Simulation summary

* Ni4AgCuSn2 (P4/mmm, #123): SevenNet-l3i5 (machine-learned potential) (remark: doubtful: it relaxed to a cell whose proportions differ from the given one's by over 8%) Voigt–Reuss–Hill shear modulus 34.65 GPa, Young's modulus (Voigt–Reuss–Hill average) 95.98 GPa, single-crystal elastic constant C11 189.1 GPa, single-crystal elastic constant C12 96.07 GPa, single-crystal elastic constant C13 131.5 GPa, single-crystal elastic constant C33 156.1 GPa
* SnGeSi4O12 (C2, #5): rigid-ion Morse (force field) Voigt–Reuss–Hill shear modulus 23.53 GPa, Young's modulus (Voigt–Reuss–Hill average) 55.95 GPa, maximum phonon frequency at Γ (simulation cell) 1039 cm⁻¹, SnSi2O6–GeSi2O6 mixing energy (C2 endmembers as reference) 6.655 meV atom⁻¹, Poisson's ratio (Voigt–Reuss–Hill average) 0.189, polycrystalline longitudinal sound velocity 4.376 km s⁻¹
* BaCa2NSb (P4/mmm, #123): DFT (PBEsol) Voigt–Reuss–Hill shear modulus 39.83 GPa, Young's modulus (Voigt–Reuss–Hill average) 95.34 GPa, single-crystal elastic constant C11 111.3 GPa, single-crystal elastic constant C12 43.59 GPa, single-crystal elastic constant C13 16.29 GPa
* GeBi2Se2Te2 (R3m, #160): DFT-LDA Voigt–Reuss–Hill shear modulus 28.41 GPa, Young's modulus (Voigt–Reuss–Hill average) 70.22 GPa, single-crystal elastic constant C11 94.21 GPa, single-crystal elastic constant C12 25.02 GPa, single-crystal elastic constant C13 29.15 GPa
* MgCdHg3ZnTe6 (P1, #1): SevenNet-l3i5 (machine-learned potential) Voigt–Reuss–Hill shear modulus 12.30 GPa, Young's modulus (Voigt–Reuss–Hill average) 33.08 GPa, maximum phonon frequency at Γ (simulation cell) 230.2 cm⁻¹, Cd2Hg3ZnTe6–Mg2Hg3ZnTe6 mixing energy (Cm endmembers as reference) -0.496 meV atom⁻¹, Poisson's ratio (Voigt–Reuss–Hill average) 0.345, polycrystalline longitudinal sound velocity 2.905 km s⁻¹
* HfTiZr3N5 (Imm2, #44): PET-OMat-S (machine-learned potential) Voigt–Reuss–Hill shear modulus 133.8 GPa, Young's modulus (Voigt–Reuss–Hill average) 339.0 GPa, maximum phonon frequency at Γ (simulation cell) 543.6 cm⁻¹, Hf2Zr3N5–Ti2Zr3N5 mixing energy (Immm endmembers as reference) 0.906 meV atom⁻¹, Poisson's ratio (Voigt–Reuss–Hill average) 0.267, polycrystalline longitudinal sound velocity 7.174 km s⁻¹
* ordered In0.5Ga0.5N (Cm, #8): GFN1-xTB (tight binding) Voigt–Reuss–Hill shear modulus 37.92 GPa, Young's modulus (Voigt–Reuss–Hill average) 99.30 GPa, Poisson's ratio (Voigt–Reuss–Hill average) 0.309, calculated Vickers hardness (empirical relation) 5.726 GPa, polycrystalline longitudinal sound velocity 4.820 km s⁻¹, transverse acoustic velocity vT in polycrystalline form 2.533 km s⁻¹
* GeCSi10 (Cm): DFT (PBE) Voigt–Reuss–Hill shear modulus 64.92 GPa, Young's modulus (Voigt–Reuss–Hill average) 157.9 GPa, maximum phonon frequency at Γ (simulation cell) 664.2 cm⁻¹, Poisson's ratio (Voigt–Reuss–Hill average) 0.216, calculated Vickers hardness (empirical relation) 9.803 GPa, polycrystalline longitudinal sound velocity 8.180 km s⁻¹
* ordered PbSi1.5Ge0.5 (P-6m2, #187): PET-OMat-S (machine-learned potential) Voigt–Reuss–Hill shear modulus 20.64 GPa, Young's modulus (Voigt–Reuss–Hill average) 54.07 GPa, single-crystal elastic constant C11 84.60 GPa, single-crystal elastic constant C12 33.61 GPa, single-crystal elastic constant C13 24.96 GPa, single-crystal elastic constant C33 91.18 GPa
* MnCoBi3Sb (Pm, #6): SevenNet-l3i5 (machine-learned potential) (remark: doubtful: it relaxed to a cell whose proportions differ from the given one's by over 8%) Voigt–Reuss–Hill shear modulus 19.68 GPa, Young's modulus (Voigt–Reuss–Hill average) 53.31 GPa, maximum phonon frequency at Γ (simulation cell) 201.7 cm⁻¹, MnCoSb4–MnCoBi4 mixing energy (P2/m endmembers as reference) 8.521 meV atom⁻¹
* CdHgIn2Al2O8 (Pm, #6): MACE-MPA-0 (machine-learned potential) Voigt–Reuss–Hill shear modulus 36.51 GPa, Young's modulus (Voigt–Reuss–Hill average) 100.8 GPa, maximum phonon frequency at Γ (simulation cell) 625.4 cm⁻¹, HgInAlO4–CdInAlO4 mixing energy (R3m endmembers as reference) -0.243 meV atom⁻¹, Poisson's ratio (Voigt–Reuss–Hill average) 0.380, polycrystalline longitudinal sound velocity 5.305 km s⁻¹
* Al2NP (P3m1, #156): BLYP (remark: doubtful) Voigt–Reuss–Hill shear modulus 59.32 GPa, Young's modulus (Voigt–Reuss–Hill average) 147.9 GPa, single-crystal elastic constant C11 166.5 GPa, single-crystal elastic constant C12 64.20 GPa, single-crystal elastic constant C13 45.60 GPa, single-crystal elastic constant C33 238.0 GPa
* In4Sb3P (P-43m): DFT (PBE) (remark: doubtful) Voigt–Reuss–Hill shear modulus 15.59 GPa, Young's modulus (Voigt–Reuss–Hill average) 41.62 GPa, single-crystal elastic constant C11 57.83 GPa, single-crystal elastic constant C12 34.27 GPa, single-crystal elastic constant C44 18.80 GPa, maximum phonon frequency at Γ (simulation cell) 257.8 cm⁻¹
* Hg2ZnTe2S (Cm): PBEsol+D3 Voigt–Reuss–Hill shear modulus 17.34 GPa, Young's modulus (Voigt–Reuss–Hill average) 47.80 GPa, maximum phonon frequency at Γ (simulation cell) 338.5 cm⁻¹, Poisson's ratio (Voigt–Reuss–Hill average) 0.379, polycrystalline longitudinal sound velocity 3.423 km s⁻¹, transverse acoustic velocity vT in polycrystalline form 1.513 km s⁻¹
* ScGaAl2O6 (R3, #146): MACE-MPA-0 (machine-learned potential) Voigt–Reuss–Hill shear modulus 98.56 GPa, Young's modulus (Voigt–Reuss–Hill average) 254.0 GPa, single-crystal elastic constant C11 364.7 GPa, single-crystal elastic constant C12 156.6 GPa, single-crystal elastic constant C13 112.6 GPa, single-crystal elastic constant C33 319.9 GPa
* Sn3Ge3SeS2Te3 (Cm, #8): MACE-MPA-0 (machine-learned potential) Voigt–Reuss–Hill shear modulus 14.29 GPa, Young's modulus (Voigt–Reuss–Hill average) 37.36 GPa, maximum phonon frequency at Γ (simulation cell) 197.2 cm⁻¹, SnGeSeTe–SnGeSTe mixing energy (R3m endmembers as reference) -0.991 meV atom⁻¹, Poisson's ratio (Voigt–Reuss–Hill average) 0.307, polycrystalline longitudinal sound velocity 3.063 km s⁻¹
* Cd2Hg2ZnTe5 (R3m, #160): PET-OMAD-S (machine-learned potential) Voigt–Reuss–Hill shear modulus 13.93 GPa, Young's modulus (Voigt–Reuss–Hill average) 37.59 GPa, single-crystal elastic constant C11 63.75 GPa, single-crystal elastic constant C12 31.87 GPa, single-crystal elastic constant C13 27.72 GPa, single-crystal elastic constant C33 72.06 GPa
* Ag2SnTe3 (Imm2): SevenNet-0 (machine-learned potential) Voigt–Reuss–Hill shear modulus 5.87 GPa, Young's modulus (Voigt–Reuss–Hill average) 16.57 GPa
* LuYO3 (C2/m): MACE-MPA-0+D3(BJ) (machine-learned potential) Voigt–Reuss–Hill shear modulus 57.22 GPa, Young's modulus (Voigt–Reuss–Hill average) 153.3 GPa, maximum phonon frequency at Γ (simulation cell) 593.4 cm⁻¹, Poisson's ratio (Voigt–Reuss–Hill average) 0.339, polycrystalline longitudinal sound velocity 5.441 km s⁻¹, transverse acoustic velocity vT in polycrystalline form 2.683 km s⁻¹
* Y2ScAlN4 (I4/mmm, #139): PET-OMat-S+D3(BJ) (machine-learned potential) Voigt–Reuss–Hill shear modulus 136.4 GPa, Young's modulus (Voigt–Reuss–Hill average) 324.9 GPa, maximum phonon frequency at Γ (simulation cell) 637.0 cm⁻¹
* ordered Si0.375Ge0.625 (P-43m, #215): r2SCAN meta-GGA Voigt–Reuss–Hill shear modulus 61.64 GPa, Young's modulus (Voigt–Reuss–Hill average) 148.2 GPa, alloy formation energy referenced to the Fd-3m phases of silicon and germanium 18.34 meV atom⁻¹, Poisson's ratio (Voigt–Reuss–Hill average) 0.203, calculated Vickers hardness (empirical relation) 9.308 GPa, polycrystalline longitudinal sound velocity 6.222 km s⁻¹
* WSBr (F-43m, #216): PET-OMat-S (machine-learned potential) Voigt–Reuss–Hill shear modulus 27.92 GPa, Young's modulus (Voigt–Reuss–Hill average) 70.26 GPa, single-crystal elastic constant C11 75.07 GPa, single-crystal elastic constant C12 35.07 GPa, single-crystal elastic constant C44 34.91 GPa, Poisson's ratio (Voigt–Reuss–Hill average) 0.258
* Hf3Ta5C5 (Cm, #8): MACE-MPA-0 (machine-learned potential) Voigt–Reuss–Hill shear modulus 99.39 GPa, Young's modulus (Voigt–Reuss–Hill average) 260.0 GPa, maximum phonon frequency at Γ (simulation cell) 633.7 cm⁻¹, Hf8C5–Ta8C5 mixing energy (R-3m endmembers as reference) -10.47 meV atom⁻¹
* Be6Te5Se (Cm, #8): GFN1-xTB (tight binding) Voigt–Reuss–Hill shear modulus 59.53 GPa, Young's modulus (Voigt–Reuss–Hill average) 145.2 GPa, maximum phonon frequency at Γ (simulation cell) 690.8 cm⁻¹, BeSe–BeTe mixing energy (F-43m endmembers as reference) 19.75 meV atom⁻¹, Poisson's ratio (Voigt–Reuss–Hill average) 0.220, polycrystalline longitudinal sound velocity 5.671 km s⁻¹